DFT results

intermetallic Lu3Ru2Cu in P4/mmm / r2SCAN / Vzz at the Ru nucleus: 2.94 ×10²¹ V/m² / Ru quadrupolar asymmetry parameter ηQ: 0.00 / size of the Ru NMR quadrupolar coupling CQ: 32.7 MHz / highest-frequency Ru NQR line: 9.82 MHz / Vzz at the Cu nucleus: -3.11 ×10²¹ V/m² / Cu quadrupolar asymmetry parameter ηQ: 0.00
Mn5OF11 in P1 / r2SCAN+U / Mn 3d PDOS per atom integrated over occupied states: 4.9 / occupied Mn 3d band centre relative to the VBM: -3.63 eV / O 2p PDOS per atom integrated over occupied states: 5.0 / occupied O 2p band centre relative to the VBM: -3.76 eV / F 2p PDOS per atom integrated over occupied states: 5.7 / occupied F 2p band centre relative to the VBM: -4.89 eV